{"compound": "rocksalt lithium chloride", "space_group": "Fm-3m", "experimental value": "band gap 9.4 eV (NaCl structure)", "method": "DFT-HSE06", "calculated energy gap [eV]": 7.9}
{"compound": "tetragonal ordered W0.75Mo0.25O3", "space_group": "P4/mmm", "system": "-3% uniaxial deformation along [001]", "method": "HSE06@PBE", "calculated energy gap [eV]": 1.8}